Computed values

Crystal; Space group; System; Functional; Remark; Result
Ge3Si7; Imm2; +1.5% biaxial strain in the (001) plane; PET-OMAD-S (machine-learned potential); -; "strain-induced change in total energy 3.718 meV per atom; average in-plane normal stress (+ tensile, − compressive) 1.879 GPa"
Sn2Ge2SeTe3; Pm; -0.75% uniaxial strain along [100]; rev-vdW-DF2; -; "strain-induced change in total energy 0.124 meV per atom; axial stress under uniaxial loading (tensile positive) -0.145 GPa"
rock salt PbSe; Fm3̄m; biaxial ε∥ = +1%, (001) plane; GFN1-xTB (tight binding); -; "strain-induced change in total energy 4.587 meV per atom; average in-plane normal stress (+ tensile, − compressive) 2.740 GPa"
Cs₂PtI₆; Fm3̄m; biaxial ε∥ = +1.6%, (111) plane; DFT-LDA; -; "strain-induced change in total energy 2.666 meV per atom; average in-plane normal stress (+ tensile, − compressive) 0.698 GPa"
YScAl₄N₆; Cm; biaxial ε∥ = -0.75%, (001) plane; PET-MAD-S 1.6 (machine-learned potential); -; "strain-induced change in total energy 1.087 meV per atom; average in-plane normal stress (+ tensile, − compressive) -2.420 GPa"
Cu₂GaAlO₄; Pnnm; biaxial ε∥ = -4.5%, (001) plane; CHGNet 0.3.0 (machine-learned potential); -; "strain-induced change in total energy 54.24 meV per atom; average in-plane normal stress (+ tensile, − compressive) -18.88 GPa"
Sr₂AlNbO₆; P4/mmm; biaxial ε∥ = -0.8%, (001) plane; optB88-vdW; -; "strain-induced change in total energy 1.881 meV per atom; average in-plane normal stress (+ tensile, − compressive) -3.105 GPa"
InAlPSb; R3m; biaxially strained by +2% in the (0001) plane, cell otherwise fixed; CHGNet 0.3.0 (machine-learned potential); doubtful: it relaxed to a cell whose proportions differ from the given one's by over 8%; "strain-induced change in total energy 6.205 meV per atom; average in-plane normal stress (+ tensile, − compressive) 1.723 GPa"
Sc₃InGa₂N₆; P3m1; biaxial ε∥ = -1.2%, (0001) plane; r2SCAN+rVV10+SOC; -; "strain-induced change in total energy 5.130 meV per atom; average in-plane normal stress (+ tensile, − compressive) -6.444 GPa"
Cd4HgTe5; Imm2; +0.5% uniaxial strain along [100]; SevenNet-l3i5 (machine-learned potential); -; "strain-induced change in total energy 0.093 meV per atom; axial stress under uniaxial loading (tensile positive) 0.163 GPa"
Pb₃STe₂; I4/mmm; biaxially strained by +1.6% in the (001) plane, cell otherwise fixed; PET-OMat-S (machine-learned potential); -; "strain-induced change in total energy 5.517 meV per atom; average in-plane normal stress (+ tensile, − compressive) 1.591 GPa"
Mo₂S₂SeTe; P3m1; biaxial ε∥ = -2%, (0001) plane; DFT-LDA; -; "strain-induced change in total energy 12.40 meV per atom; average in-plane normal stress (+ tensile, − compressive) -5.270 GPa"
TiNiSi2; P4/mmm; +3% uniaxial strain along [001]; MACE-MPA-0 (machine-learned potential); -; "strain-induced change in total energy 5.793 meV per atom; axial stress under uniaxial loading (tensile positive) 5.114 GPa"
Ti₄GeSi₇; C2; uniaxially strained by +3% along [001]; r²SCAN; -; "strain-induced change in total energy 10.20 meV per atom; axial stress under uniaxial loading (tensile positive) 7.815 GPa"
cubic BaTiO₃; Pm3̄m; uniaxially strained by -3% along [111]; GGA-PBEsol; -; "strain-induced change in total energy 11.45 meV per atom; axial stress under uniaxial loading (tensile positive) -9.840 GPa"
GeZrO₄; Cmmm; uniaxially strained by -1% along [010]; WC; -; "strain-induced change in total energy 1.718 meV per atom; axial stress under uniaxial loading (tensile positive) -4.947 GPa"